Relaxed structures from a DFT study of Cu on Zn's site next to In on Zn's site in ZnO (P63mc)

They can include metastable forms and reference structures, such as a clean host or a free molecule. Learned potentials proposed many of the starting structures, and made any amorphous part.

A periodic cell (CuInO150Zn148), relaxed in DD-r2SCAN (23.1% exact exchange):
300
Lattice="16.1289 0 0 -8.0644 13.968 0 0 0 15.5288" pbc="T T T"
Zn 1.659 4.683 0.01
Zn 11.243 4.683 0.01
O -3.315 7.495 1.937
O 0.088 7.495 1.937
O 0.017 1.811 1.966
O 12.885 1.811 1.966
O 3.231 1.86 1.965
O 6.451 1.861 1.965
O 9.671 1.86 1.965
O -1.614 4.501 2.032
O 1.626 4.663 1.987
O 4.845 4.66 1.972
O 8.057 4.66 1.972
O 11.276 4.663 1.987
O 3.257 7.465 1.964
O 6.451 7.458 1.966
O 9.645 7.465 1.964
O -1.614 10.233 1.964
O 4.844 10.247 1.966
O 8.057 10.247 1.966
O -4.86 10.255 1.962
O 1.632 10.255 1.962
O -6.45 13.023 1.965
O -3.225 13.032 1.966
O -0.002 13.032 1.966
O 3.223 13.023 1.965
O 6.451 13.026 1.964
In -1.614 6.463 2.397
Zn 1.632 0.91 2.584
Zn 4.842 0.928 2.579
Zn 8.06 0.928 2.579
Zn 11.269 0.91 2.584
Zn 14.515 0.92 2.578
Zn 0.047 3.655 2.574
Zn 3.241 3.716 2.586
Zn 6.451 3.719 2.586
Zn 9.66 3.716 2.586
Zn 12.855 3.655 2.574
Zn 1.687 6.515 2.594
Zn 4.855 6.518 2.59
Zn 8.047 6.518 2.59
Zn 11.215 6.515 2.595
Zn 3.239 9.323 2.588
Zn 6.451 9.317 2.586
Zn 9.663 9.323 2.588
Zn -3.252 9.367 2.587
Zn 0.025 9.367 2.587
Zn -4.84 12.113 2.588
Zn -1.614 12.107 2.58
Zn 1.613 12.113 2.588
Zn 4.839 12.107 2.584
Zn 8.063 12.107 2.584
O -1.614 6.52 4.506
O 1.621 0.923 4.556
O 4.841 0.926 4.551
O 8.061 0.926 4.551
O 11.281 0.923 4.556
O 14.515 0.928 4.553
O 0.016 3.715 4.558
O 3.232 3.722 4.557
O 6.451 3.722 4.556
O 9.67 3.722 4.557
O 12.885 3.715 4.558
O 1.614 6.52 4.556
O 4.839 6.519 4.56
O 8.063 6.519 4.56
O 11.288 6.52 4.556
O -3.224 9.309 4.55
O -0.003 9.309 4.55
O 3.223 9.311 4.559
O 6.451 9.311 4.558
O 9.679 9.311 4.559
O -4.835 12.099 4.558
O -1.614 12.097 4.552
O 1.608 12.099 4.558
O 4.836 12.104 4.556
O 8.066 12.104 4.556
Zn -1.614 4.622 5.148
Zn 0.005 1.85 5.17
Zn 12.897 1.85 5.17
Zn 3.23 1.858 5.172
Zn 6.451 1.859 5.172
Zn 9.672 1.858 5.172
Zn 1.62 4.651 5.175
Zn 4.842 4.655 5.175
Zn 8.06 4.655 5.175
Zn 11.282 4.651 5.175
Zn -3.238 7.454 5.179
Zn 0.011 7.454 5.179
Zn 3.231 7.451 5.183
Zn 6.451 7.451 5.179
Zn 9.671 7.451 5.183
Zn -4.84 10.242 5.181
Zn -1.614 10.242 5.182
Zn 1.613 10.242 5.181
Zn 4.839 10.244 5.174
Zn 8.063 10.244 5.174
Zn -6.45 13.031 5.175
Zn -3.224 13.035 5.173
Zn -0.003 13.035 5.173
Zn 3.223 13.031 5.175
Zn 6.451 13.035 5.17
O 0.001 1.859 7.139
O 3.228 1.86 7.141
O 6.451 1.86 7.142
O 9.674 1.86 7.141
O 12.901 1.859 7.139
O -1.614 4.66 7.115
O 1.614 4.66 7.143
O 4.84 4.656 7.144
O 8.062 4.656 7.144
O 11.287 4.66 7.143
O -3.222 7.446 7.135
O -0.005 7.446 7.135
O 3.222 7.449 7.149
O 6.451 7.45 7.146
O 9.68 7.449 7.149
O -4.833 10.237 7.149
O -1.614 10.236 7.149
O 1.606 10.237 7.149
O 4.837 10.242 7.143
O 8.065 10.242 7.143
O -6.449 13.033 7.144
O -3.224 13.034 7.142
O -0.003 13.034 7.142
O 3.222 13.033 7.144
O 6.451 13.034 7.139
Zn -0.003 3.724 7.748
Zn 12.905 3.724 7.748
Zn 1.614 0.93 7.759
Zn 4.839 0.929 7.762
Zn 8.063 0.929 7.762
Zn 11.288 0.93 7.759
Zn 14.515 0.93 7.755
Zn 3.226 3.723 7.758
Zn 6.451 3.722 7.763
Zn 9.675 3.723 7.758
Zn -1.614 6.511 7.765
Zn 1.608 6.519 7.77
Zn 4.838 6.517 7.763
Zn 8.064 6.517 7.763
Zn 11.293 6.519 7.77
Zn -3.225 9.304 7.776
Zn -0.002 9.304 7.776
Zn 3.226 9.313 7.764
Zn 6.451 9.313 7.762
Zn 9.676 9.313 7.764
Zn -4.837 12.104 7.762
Zn -1.614 12.102 7.763
Zn 1.61 12.104 7.762
Zn 4.838 12.106 7.76
Zn 8.064 12.106 7.76
O 1.614 0.932 9.726
O 4.838 0.93 9.731
O 8.063 0.93 9.731
O 11.287 0.932 9.726
O 14.515 0.932 9.722
O -0.003 3.728 9.715
O 3.227 3.724 9.725
O 6.451 3.724 9.731
O 9.675 3.724 9.725
O 12.905 3.728 9.715
O -1.614 6.52 9.725
O 1.604 6.525 9.737
O 4.837 6.518 9.731
O 8.064 6.518 9.731
O 11.298 6.525 9.737
O -3.225 9.3 9.744
O -0.002 9.3 9.744
O 3.226 9.314 9.731
O 6.451 9.313 9.73
O 9.676 9.314 9.731
O -4.837 12.104 9.731
O -1.614 12.102 9.731
O 1.61 12.104 9.731
O 4.838 12.108 9.728
O 8.064 12.108 9.728
Zn -0.001 1.866 10.34
Zn 12.903 1.866 10.34
Zn -1.614 4.659 10.349
Zn 1.611 4.654 10.337
Zn 4.837 4.655 10.349
Zn 8.065 4.655 10.349
Zn 11.29 4.654 10.337
Zn 3.224 7.45 10.346
Zn 6.451 7.451 10.347
Zn 9.678 7.45 10.346
Zn -4.839 10.242 10.348
Zn 1.612 10.242 10.348
Zn 4.839 10.247 10.347
Zn 8.063 10.247 10.347
Zn -6.452 13.039 10.346
Zn -3.226 13.037 10.35
Zn -0.001 13.037 10.35
Zn 3.225 13.039 10.346
Zn 6.451 13.041 10.346
Zn 3.225 1.864 10.35
Zn 6.451 1.862 10.35
Zn 9.677 1.864 10.35
Zn -3.215 7.438 10.385
Zn -0.012 7.438 10.385
Zn -1.614 10.242 10.351
O 0 1.863 12.304
O 3.225 1.865 12.319
O 6.451 1.862 12.319
O 9.676 1.865 12.319
O 12.902 1.863 12.304
O -1.614 4.663 12.306
O 1.624 4.66 12.299
O 4.84 4.657 12.317
O 8.062 4.657 12.317
O 11.278 4.66 12.299
O 3.231 7.456 12.315
O 6.451 7.455 12.316
O 9.671 7.456 12.315
O -4.84 10.244 12.316
O -1.614 10.247 12.319
O 1.613 10.244 12.316
O 4.84 10.249 12.316
O 8.062 10.249 12.316
O -6.452 13.04 12.314
O -3.225 13.038 12.319
O -0.002 13.038 12.319
O 3.225 13.04 12.314
O 6.451 13.041 12.314
O -3.212 7.434 12.357
O -0.015 7.434 12.357
Zn 1.608 0.937 12.936
Zn 4.836 0.934 12.937
Zn 8.066 0.934 12.937
Zn 11.294 0.937 12.936
Zn 14.515 0.941 12.929
Zn 0.005 3.731 12.935
Zn 3.223 3.727 12.942
Zn 6.451 3.725 12.934
Zn 9.678 3.727 12.942
Zn 12.897 3.731 12.935
Zn 1.624 6.511 12.924
Zn 4.841 6.518 12.931
Zn 8.061 6.518 12.931
Zn 11.278 6.511 12.924
Zn -3.226 9.312 12.927
Zn -0.001 9.312 12.927
Zn 3.228 9.317 12.93
Zn 6.451 9.317 12.932
Zn 9.673 9.317 12.93
Zn -4.841 12.109 12.931
Zn -1.614 12.109 12.938
Zn 1.614 12.109 12.931
Zn 4.839 12.113 12.932
Zn 8.063 12.113 12.932
Zn -1.614 6.477 13.059
O 1.625 0.914 14.903
O 4.839 0.931 14.908
O 8.063 0.931 14.908
O 11.277 0.914 14.903
O 14.515 0.917 14.898
O 0.179 3.675 14.876
O 3.262 3.728 14.91
O 6.451 3.722 14.905
O 9.64 3.728 14.91
O 12.723 3.675 14.876
O 1.657 6.535 14.898
O 4.851 6.522 14.903
O 8.051 6.522 14.903
O 11.245 6.535 14.898
O -3.242 9.345 14.9
O 0.014 9.345 14.9
O 3.235 9.325 14.902
O 6.451 9.318 14.903
O 9.666 9.325 14.902
O -4.839 12.112 14.901
O -1.614 12.109 14.91
O 1.611 12.112 14.901
O 4.838 12.107 14.903
O 8.063 12.107 14.903
O -1.614 6.577 15.026
Cu -1.614 4.2 15.276
Zn -3.268 7.466 15.438
Zn 0.041 7.466 15.438
Zn 0.002 1.852 15.518
Zn 3.22 1.867 15.515
Zn 6.451 1.862 15.519
Zn 9.681 1.867 15.515
Zn 12.899 1.852 15.518
Zn 4.855 4.663 15.526
Zn 8.047 4.663 15.526
Zn 3.255 7.469 15.518
Zn 6.451 7.461 15.522
Zn 9.647 7.469 15.518
Zn -1.614 10.243 15.511
Zn -4.855 10.258 15.517
Zn 1.628 10.258 15.517
Zn 4.845 10.253 15.523
Zn 8.057 10.253 15.523
Zn -6.453 13.034 15.52
Zn -3.228 13.04 15.519
Zn 0.001 13.04 15.519
Zn 3.226 13.034 15.52
Zn 6.451 13.035 15.521

A periodic cell (CuInO150Zn148, charge +1, net moment 1 μB), relaxed in r2SCAN:
300
Lattice="16.1778 0 0 -8.0889 14.0103 0 0 0 15.6339" pbc="T T T"
Zn 0.016 1.861 0.01
Zn 3.251 1.852 0.002
Zn 9.697 1.87 -0.001
Zn 12.919 1.856 0.01
Zn 1.708 4.628 0.033
Zn 4.883 4.669 0.004
Zn 8.078 4.676 -0.001
Zn 11.26 4.693 0.019
Zn 3.317 7.496 0.012
Zn 6.485 7.486 0
Zn 9.677 7.492 0
Zn -1.663 10.32 0.005
Zn 1.654 10.325 0.01
Zn -3.243 13.081 -0.002
Zn -0.003 13.087 0
Zn 3.238 13.087 0.001
O -1.611 4.621 1.918
O 0.008 1.863 1.981
O 3.238 1.866 1.978
O 6.47 1.866 1.975
O 9.703 1.865 1.976
O 12.936 1.858 1.982
O 1.629 4.676 1.994
O 4.853 4.674 1.98
O 8.085 4.673 1.977
O 11.317 4.673 1.989
O -3.229 7.454 1.968
O -0.005 7.451 2.027
O 3.231 7.474 1.98
O 6.468 7.477 1.977
O 9.703 7.476 1.976
O -4.846 10.264 1.973
O -1.615 10.258 1.974
O 1.61 10.26 1.979
O 4.848 10.276 1.975
O 8.087 10.279 1.972
O -6.467 13.072 1.974
O -3.234 13.069 1.975
O -0.002 13.066 1.977
O 3.23 13.069 1.977
O 6.47 13.08 1.972
Zn 1.626 0.924 2.611
Zn 4.857 0.927 2.606
Zn 8.086 0.929 2.604
Zn 11.314 0.927 2.611
Zn 14.561 0.934 2.608
Zn 0.011 3.723 2.613
Zn 3.253 3.724 2.624
Zn 6.473 3.732 2.607
Zn 9.696 3.73 2.61
Zn 12.928 3.723 2.601
Zn -1.661 6.47 2.617
Zn 4.862 6.538 2.616
Zn 8.085 6.54 2.607
Zn 11.311 6.541 2.614
Zn -3.238 9.325 2.61
Zn 3.241 9.346 2.621
Zn 6.471 9.347 2.604
Zn 9.702 9.346 2.604
Zn -4.853 12.134 2.604
Zn -1.621 12.138 2.61
Zn 1.616 12.141 2.614
Zn 4.855 12.146 2.606
Zn 8.088 12.146 2.604
Zn 1.66 6.52 2.665
Zn -0.004 9.366 2.653
O 1.619 0.932 4.585
O 4.854 0.929 4.582
O 8.087 0.928 4.58
O 11.322 0.931 4.585
O 14.56 0.936 4.583
O 0.001 3.738 4.584
O 3.234 3.735 4.595
O 6.469 3.734 4.582
O 9.705 3.733 4.584
O 12.946 3.736 4.575
O -1.618 6.518 4.577
O 1.617 6.536 4.617
O 4.848 6.54 4.589
O 8.087 6.538 4.582
O 11.326 6.538 4.586
O -3.231 9.328 4.584
O -0.002 9.328 4.607
O 3.232 9.337 4.593
O 6.469 9.342 4.58
O 9.705 9.341 4.579
O -4.853 12.137 4.579
O -1.618 12.131 4.584
O 1.616 12.132 4.587
O 4.853 12.144 4.581
O 8.087 12.145 4.58
Zn 0.001 1.862 5.214
Zn 3.238 1.861 5.216
Zn 6.471 1.865 5.209
Zn 9.703 1.864 5.212
Zn 12.94 1.865 5.211
Zn -1.619 4.653 5.235
Zn 1.619 4.66 5.235
Zn 4.857 4.67 5.216
Zn 8.087 4.67 5.209
Zn 11.322 4.666 5.207
Zn -3.234 7.463 5.222
Zn -0.011 7.459 5.237
Zn 3.241 7.475 5.238
Zn 6.472 7.476 5.21
Zn 9.703 7.474 5.209
Zn -4.853 10.27 5.207
Zn -1.624 10.271 5.229
Zn 1.618 10.271 5.233
Zn 4.855 10.278 5.212
Zn 8.088 10.277 5.208
Zn -6.47 13.072 5.211
Zn -3.237 13.072 5.209
Zn -0.002 13.073 5.211
Zn 3.234 13.074 5.213
Zn 6.471 13.078 5.212
O -0.001 1.868 7.19
O 3.234 1.866 7.192
O 6.47 1.866 7.185
O 9.706 1.866 7.187
O 12.942 1.868 7.187
O -1.618 4.669 7.206
O 1.616 4.671 7.209
O 4.854 4.67 7.191
O 8.088 4.671 7.185
O 11.325 4.667 7.184
O -3.229 7.465 7.197
O -0.005 7.466 7.211
O 3.231 7.471 7.21
O 6.47 7.475 7.186
O 9.706 7.474 7.184
O -4.853 10.272 7.183
O -1.615 10.269 7.203
O 1.612 10.27 7.207
O 4.852 10.277 7.188
O 8.088 10.277 7.184
O -6.471 13.076 7.187
O -3.236 13.073 7.185
O -0.002 13.074 7.187
O 3.234 13.076 7.189
O 6.47 13.081 7.189
Zn 1.616 0.931 7.818
Zn 4.855 0.931 7.812
Zn 8.088 0.933 7.812
Zn 11.324 0.934 7.815
Zn 14.559 0.936 7.821
Zn 0 3.728 7.827
Zn 3.241 3.731 7.818
Zn 6.473 3.733 7.812
Zn 9.704 3.735 7.81
Zn 12.935 3.731 7.821
Zn -1.62 6.532 7.846
Zn 1.616 6.537 7.84
Zn 4.859 6.537 7.817
Zn 8.088 6.539 7.809
Zn 11.318 6.534 7.808
Zn -3.242 9.338 7.813
Zn -0.002 9.335 7.839
Zn 3.241 9.345 7.821
Zn 6.472 9.343 7.813
Zn 9.704 9.343 7.811
Zn -4.855 12.14 7.812
Zn -1.619 12.144 7.815
Zn 1.616 12.146 7.816
Zn 4.855 12.145 7.816
Zn 8.088 12.144 7.814
O 1.614 0.936 9.797
O 4.854 0.933 9.789
O 8.088 0.934 9.79
O 11.325 0.938 9.794
O 14.559 0.943 9.802
O 0 3.733 9.805
O 3.241 3.734 9.796
O 6.473 3.734 9.789
O 9.703 3.736 9.788
O 12.935 3.736 9.799
O -1.616 6.535 9.831
O 1.615 6.541 9.827
O 4.859 6.538 9.794
O 8.086 6.539 9.786
O 11.315 6.536 9.786
O -3.242 9.342 9.791
O -0.001 9.333 9.825
O 3.241 9.347 9.799
O 6.471 9.345 9.791
O 9.704 9.345 9.789
O -4.856 12.143 9.79
O -1.619 12.144 9.793
O 1.617 12.147 9.794
O 4.855 12.148 9.794
O 8.087 12.148 9.792
Zn 0.001 1.864 10.435
Zn 3.238 1.863 10.416
Zn 6.471 1.868 10.415
Zn 9.704 1.87 10.415
Zn 12.938 1.868 10.428
Zn -1.623 4.652 10.422
Zn 1.624 4.657 10.414
Zn 4.86 4.669 10.415
Zn 8.087 4.672 10.413
Zn 11.315 4.671 10.416
Zn -3.255 7.477 10.405
Zn 3.251 7.48 10.41
Zn 6.476 7.478 10.415
Zn 9.699 7.477 10.41
Zn -4.861 10.278 10.419
Zn -1.631 10.281 10.411
Zn 1.626 10.284 10.412
Zn 4.861 10.283 10.421
Zn 8.088 10.28 10.416
Zn -6.472 13.077 10.418
Zn -3.24 13.078 10.415
Zn -0.002 13.081 10.416
Zn 3.237 13.081 10.416
Zn 6.472 13.082 10.42
Zn -0.001 7.47 10.453
O 0.004 1.88 12.42
O 3.238 1.862 12.395
O 6.471 1.868 12.393
O 9.703 1.871 12.394
O 12.937 1.878 12.412
O -1.622 4.64 12.41
O 1.629 4.655 12.401
O 4.859 4.674 12.394
O 8.086 4.676 12.391
O 11.314 4.675 12.397
O -3.263 7.478 12.385
O 3.258 7.486 12.395
O 6.475 7.484 12.393
O 9.693 7.484 12.389
O -4.858 10.277 12.398
O -1.634 10.281 12.396
O 1.629 10.286 12.397
O 4.858 10.287 12.401
O 8.086 10.286 12.395
O -6.472 13.08 12.397
O -3.241 13.077 12.393
O -0.002 13.077 12.396
O 3.239 13.083 12.395
O 6.471 13.091 12.401
O 0.001 7.467 12.472
Zn 1.623 0.932 13.026
Zn 4.857 0.932 13.02
Zn 8.087 0.937 13.021
Zn 11.317 0.938 13.022
Zn 14.557 0.943 13.029
Zn 0.012 3.741 13.039
Zn 3.258 3.723 13.017
Zn 6.476 3.734 13.019
Zn 9.695 3.736 13.022
Zn 12.913 3.74 13.033
Zn -1.67 6.514 12.96
Zn 1.667 6.52 12.959
Zn 4.874 6.537 13.017
Zn 8.086 6.54 13.019
Zn 11.296 6.542 13.015
Zn -3.249 9.342 13.023
Zn 6.475 9.348 13.023
Zn 9.698 9.348 13.02
Zn -0.001 9.383 12.963
Zn 3.248 9.353 13.022
Zn -4.857 12.145 13.023
Zn -1.624 12.156 13.016
Zn 1.621 12.16 13.017
Zn 4.857 12.155 13.024
Zn 8.087 12.151 13.022
O -1.713 6.475 14.949
O 1.624 0.937 15.006
O 4.861 0.929 14.999
O 8.087 0.934 14.999
O 11.313 0.936 15.001
O 14.559 0.965 15.011
O 3.281 3.717 14.997
O 6.478 3.729 14.997
O 9.682 3.732 15
O 12.855 3.741 15.029
O 0.068 3.769 15.042
O 1.709 6.505 14.979
O 4.878 6.533 14.998
O 8.082 6.539 14.998
O 11.278 6.542 14.993
O -3.233 9.325 15.007
O 3.233 9.347 15.006
O 6.469 9.349 15.003
O 0.001 9.408 14.983
O 9.699 9.352 15
O -4.852 12.139 15.003
O -1.62 12.156 14.996
O 1.618 12.161 14.998
O 4.854 12.156 15.004
O 8.085 12.158 15.002
Zn 6.473 1.866 15.63
Cu -1.639 4.407 15.607
In -0.028 7.432 15.584
Zn -3.3 7.452 15.627
Zn -4.859 10.273 15.63
Zn 4.862 10.293 15.632
Zn 8.084 10.291 15.629
Zn -6.469 13.075 15.631
Zn 6.472 13.095 15.63

A periodic cell (CuInO150Zn148), relaxed in r2SCAN:
300
Lattice="16.1778 0 0 -8.0889 14.0103 0 0 0 15.6339" pbc="T T T"
Zn 1.674 4.692 0.014
Zn 11.267 4.692 0.014
O -1.619 4.507 1.941
O -3.316 7.505 1.939
O 0.079 7.505 1.939
O 0.014 1.825 1.971
O 12.927 1.825 1.971
O 3.24 1.865 1.975
O 6.47 1.866 1.973
O 9.701 1.865 1.975
O 1.625 4.674 1.993
O 4.857 4.673 1.978
O 8.084 4.673 1.978
O 11.316 4.674 1.993
O 3.264 7.486 1.969
O 6.47 7.481 1.971
O 9.677 7.486 1.969
O -4.871 10.282 1.967
O -1.618 10.259 1.974
O 1.634 10.282 1.967
O 4.858 10.281 1.971
O 8.082 10.281 1.971
O -6.469 13.066 1.97
O -3.234 13.07 1.974
O -0.002 13.07 1.974
O 3.232 13.066 1.97
O 6.47 13.072 1.969
In -1.618 6.473 2.489
Zn 1.637 0.913 2.607
Zn 4.857 0.929 2.601
Zn 8.083 0.929 2.601
Zn 11.304 0.913 2.607
Zn 14.559 0.923 2.603
Zn 0.046 3.668 2.603
Zn 3.251 3.727 2.609
Zn 6.47 3.73 2.604
Zn 9.689 3.727 2.609
Zn 12.894 3.668 2.603
Zn 1.693 6.534 2.616
Zn 4.87 6.538 2.607
Zn 8.071 6.538 2.607
Zn 11.247 6.534 2.616
Zn 6.47 9.346 2.602
Zn -3.261 9.389 2.606
Zn 0.024 9.389 2.606
Zn 3.25 9.352 2.605
Zn 9.691 9.352 2.605
Zn -4.855 12.147 2.604
Zn -1.618 12.141 2.6
Zn 1.618 12.147 2.604
Zn 4.855 12.146 2.601
Zn 8.086 12.146 2.601
O 1.622 0.929 4.584
O 4.855 0.929 4.578
O 8.086 0.929 4.578
O 11.319 0.929 4.584
O 14.559 0.936 4.581
O 0.005 3.732 4.582
O 3.237 3.734 4.585
O 6.47 3.733 4.581
O 9.703 3.734 4.585
O 12.936 3.732 4.582
O -1.618 6.527 4.587
O 1.616 6.537 4.584
O 4.853 6.537 4.583
O 8.088 6.537 4.583
O 11.325 6.537 4.584
O -3.233 9.33 4.577
O -0.004 9.33 4.577
O 3.233 9.339 4.582
O 6.47 9.341 4.58
O 9.708 9.339 4.582
O -4.851 12.136 4.581
O -1.618 12.132 4.578
O 1.614 12.136 4.581
O 4.852 12.143 4.58
O 8.089 12.143 4.58
Zn 0.004 1.857 5.214
Zn 3.24 1.863 5.212
Zn 6.47 1.865 5.209
Zn 9.701 1.863 5.212
Zn 12.937 1.857 5.214
Zn -1.618 4.623 5.237
Zn 1.623 4.665 5.218
Zn 4.856 4.668 5.211
Zn 8.085 4.669 5.211
Zn 11.318 4.665 5.218
Zn -3.259 7.48 5.239
Zn 0.022 7.48 5.239
Zn 3.242 7.474 5.218
Zn 6.47 7.475 5.211
Zn 9.699 7.474 5.218
Zn -4.855 10.273 5.215
Zn -1.618 10.271 5.218
Zn 1.618 10.273 5.215
Zn 4.854 10.276 5.208
Zn 8.087 10.276 5.208
Zn -6.469 13.071 5.212
Zn -3.234 13.073 5.208
Zn -0.003 13.073 5.209
Zn 3.233 13.071 5.212
Zn 6.47 13.076 5.209
O 0 1.868 7.19
O 3.236 1.866 7.187
O 6.47 1.866 7.185
O 9.704 1.866 7.187
O 12.941 1.868 7.19
O -1.619 4.668 7.197
O 1.616 4.671 7.193
O 4.854 4.67 7.187
O 8.087 4.67 7.187
O 11.325 4.671 7.193
O -3.232 7.466 7.198
O -0.005 7.466 7.198
O 3.232 7.471 7.191
O 6.47 7.473 7.186
O 9.709 7.471 7.191
O -4.848 10.268 7.19
O -1.619 10.266 7.192
O 1.611 10.268 7.189
O 4.852 10.275 7.184
O 8.089 10.275 7.184
O -6.47 13.074 7.188
O -3.235 13.072 7.185
O -0.002 13.072 7.185
O 3.233 13.074 7.188
O 6.47 13.078 7.185
Zn 1.619 0.931 7.816
Zn 4.854 0.93 7.814
Zn 8.087 0.93 7.814
Zn 11.321 0.932 7.816
Zn 14.559 0.933 7.817
Zn 0.003 3.732 7.827
Zn 3.238 3.733 7.813
Zn 6.47 3.733 7.814
Zn 9.703 3.733 7.813
Zn 12.937 3.732 7.827
Zn -1.618 6.531 7.839
Zn 1.619 6.536 7.83
Zn 4.854 6.537 7.815
Zn 8.086 6.537 7.815
Zn 11.321 6.536 7.83
Zn -3.235 9.337 7.832
Zn -0.001 9.337 7.832
Zn 3.236 9.342 7.815
Zn 6.47 9.342 7.813
Zn 9.705 9.342 7.815
Zn -4.852 12.14 7.815
Zn -1.619 12.139 7.815
Zn 1.615 12.14 7.815
Zn 4.853 12.143 7.813
Zn 8.088 12.143 7.813
O 1.618 0.935 9.793
O 4.854 0.931 9.791
O 8.087 0.931 9.791
O 11.322 0.935 9.793
O 14.559 0.938 9.794
O -0.001 3.738 9.801
O 3.238 3.735 9.789
O 6.47 3.734 9.79
O 9.703 3.735 9.789
O 12.942 3.738 9.801
O -1.618 6.534 9.811
O 1.614 6.542 9.804
O 4.853 6.538 9.79
O 8.087 6.538 9.79
O 11.327 6.542 9.804
O -3.236 9.33 9.807
O -0.001 9.33 9.807
O 3.236 9.343 9.791
O 6.47 9.343 9.789
O 9.704 9.343 9.791
O -4.852 12.14 9.791
O -1.618 12.138 9.791
O 1.615 12.14 9.791
O 4.853 12.146 9.79
O 8.088 12.146 9.79
Zn 0.001 1.867 10.422
Zn 3.238 1.868 10.419
Zn 6.47 1.867 10.419
Zn 9.703 1.868 10.419
Zn 12.939 1.867 10.422
Zn -1.618 4.666 10.441
Zn 1.624 4.668 10.416
Zn 4.855 4.67 10.418
Zn 8.086 4.67 10.418
Zn 11.317 4.669 10.416
Zn -3.232 7.465 10.449
Zn -0.005 7.465 10.449
Zn 3.239 7.476 10.417
Zn 6.47 7.475 10.416
Zn 9.701 7.476 10.417
Zn -4.856 10.274 10.419
Zn -1.618 10.274 10.423
Zn 1.619 10.274 10.419
Zn 4.854 10.278 10.416
Zn 8.086 10.278 10.416
Zn -6.47 13.076 10.416
Zn -3.235 13.075 10.419
Zn -0.002 13.075 10.419
Zn 3.233 13.076 10.416
Zn 6.47 13.079 10.418
O 0.004 1.871 12.4
O 3.239 1.869 12.397
O 6.47 1.867 12.396
O 9.702 1.869 12.397
O 12.937 1.872 12.4
O -1.618 4.662 12.42
O 1.633 4.672 12.391
O 4.857 4.673 12.394
O 8.084 4.673 12.394
O 11.307 4.672 12.391
O -3.228 7.458 12.431
O -0.009 7.458 12.431
O 3.243 7.48 12.394
O 6.47 7.48 12.393
O 9.697 7.48 12.394
O -4.855 10.274 12.396
O -1.618 10.274 12.4
O 1.618 10.274 12.396
O 4.855 10.283 12.393
O 8.086 10.283 12.393
O -6.47 13.077 12.393
O -3.235 13.075 12.396
O -0.002 13.075 12.396
O 3.233 13.077 12.394
O 6.47 13.087 12.396
Zn 1.622 0.933 13.021
Zn 4.854 0.932 13.023
Zn 8.086 0.932 13.023
Zn 11.318 0.933 13.021
Zn 14.559 0.943 13.022
Zn 0.023 3.739 13.02
Zn 3.246 3.735 13.028
Zn 6.47 3.735 13.022
Zn 9.695 3.735 13.028
Zn 12.918 3.739 13.021
Zn 1.636 6.535 13.014
Zn 4.858 6.54 13.02
Zn 8.082 6.54 13.02
Zn 11.305 6.536 13.014
Zn -3.238 9.343 13.016
Zn 0.001 9.343 13.016
Zn 3.241 9.347 13.019
Zn 6.47 9.347 13.02
Zn 9.7 9.347 13.019
Zn -4.854 12.144 13.02
Zn -1.618 12.143 13.026
Zn 1.617 12.144 13.02
Zn 4.854 12.15 13.02
Zn 8.087 12.15 13.02
Zn -1.619 6.515 13.092
O 1.629 0.929 14.999
O 4.856 0.929 15.002
O 8.085 0.929 15.002
O 11.312 0.929 14.999
O 14.559 0.957 15.002
O 0.115 3.729 15
O 3.265 3.734 15.005
O 6.47 3.731 15
O 9.676 3.734 15.005
O 12.826 3.729 15
O 1.655 6.546 14.996
O 4.863 6.541 14.998
O 8.077 6.541 14.998
O 11.286 6.546 14.996
O -3.241 9.346 14.999
O 0.004 9.346 14.999
O 3.244 9.354 14.998
O 6.47 9.35 14.998
O 9.697 9.354 14.998
O -4.852 12.144 14.998
O -1.618 12.137 15.005
O 1.615 12.144 14.998
O 4.856 12.156 14.998
O 8.085 12.156 14.998
O -1.618 6.498 15.089
Cu -1.618 4.405 15.436
Zn -3.262 7.465 15.546
Zn 0.025 7.465 15.546
Zn 0.017 1.861 15.629
Zn 3.242 1.867 15.628
Zn 6.47 1.866 15.627
Zn 9.699 1.867 15.628
Zn 12.924 1.861 15.629
Zn 4.869 4.677 15.632
Zn 8.071 4.677 15.632
Zn 3.262 7.492 15.623
Zn 6.47 7.486 15.627
Zn 9.679 7.492 15.623
Zn -4.861 10.279 15.621
Zn -1.618 10.27 15.622
Zn 1.624 10.279 15.621
Zn 4.859 10.29 15.627
Zn 8.082 10.29 15.627
Zn -6.469 13.074 15.626
Zn -3.235 13.074 15.627
Zn -0.001 13.074 15.627
Zn 3.232 13.074 15.626
Zn 6.47 13.093 15.625
